Simulation summary

[vdW-DF] Mg2AsI (R3m): average volume per atom = 34.0 Å³/atom
[PBEsol] CoPd2Si6 (Immm): average volume per atom = 14.5 Å³/atom